Computed values

Q: What does DFT-HSE06 give for C$_{30}$H$_{28}$N$_6$NiO$_4$S$_2$ [P$\bar{1}$, No. 2]?
A: The calculated E$_g$^dir is 2.88 eV and the calculated E$_g$^SOC is 2.86 eV.

Task: estimate the DFT-HSE06 result for Na2Li(NH2)3 [P42/m].
Answer: calculated E$_g$^dir 4.08 eV and calculated E$_g$^SOC 3.99 eV

Q: What does DFT-HSE06 give for Cl$_6$Cs$_3$InTl$_2$ [C2/m, No. 12]?
A: The calculated E$_g$^dir is 3.73 eV, the calculated E$_g$^SOC is 3.60 eV and the calculated lowest direct bandgap including spin-orbit interaction is 3.60 eV.

Q: What does DFT-HSE06 give for Cs$_2$GeTe$_4$ [Pnma, No. 62]?
A: The calculated E$_g$^dir is 1.03 eV, the calculated E$_g$^SOC is 0.93 eV and the calculated lowest direct bandgap including spin-orbit interaction is 0.96 eV.

Q: What does DFT-HSE06 give for C$_9$H$_{11}$N$_3$O$_2$S [Cc, No. 9]?
A: The calculated E$_g$^dir is 3.33 eV and the calculated E$_g$^SOC is 3.33 eV.

Q: What does r2SCAN+rVV10 give for Br$_5$CuPu [C2/c, No. 15]?
A: The calculated E$_g$^dir is 0.12 eV and the calculated E$_g$^SOC is 0.12 eV.

Q: What does DFT-HSE06 give for Ge₄Te₂SeS [Fmm2]?
A: The calculated E$_g$^dir is 0.29 eV, the calculated E$_g$^SOC is 0.10 eV and the calculated lowest direct bandgap including spin-orbit interaction is 0.25 eV.

Task: estimate the DFT-HSE06 result for AgMgGe2O6 [C2/c].
Answer: calculated E$_g$^dir 1.96 eV

Task: estimate the DFT-HSE06 result for C$_{16}$H$_{28}$Cl$_2$F$_6$P$_2$Pd [P$\bar{1}$, No. 2].
Answer: calculated E$_g$^dir 4.02 eV and calculated E$_g$^SOC 3.96 eV

Task: estimate the DFT-HSE06 result for CH$_6$N$_8$O$_5$ [P2$_1$/m, No. 11].
Answer: calculated E$_g$^dir 4.61 eV and calculated E$_g$^SOC 4.61 eV

Q: What does DFT-HSE06 give for C$_7$H$_{11}$MnN$_5$O$_7$ [P$\bar{1}$, No. 2]?
A: The calculated E$_g$^dir is 3.83 eV.

Q: What does GW (G₀W₀@r2SCAN) give for calcite-type manganese carbonate?
A: The calculated E$_g$^dir is 6.44 eV, the calculated E$_g$^SOC is 6.34 eV, the quasiparticle weight at the valence band maximum is 0.76 and the QP renormalization factor Z$_{CBM}$ is 0.78.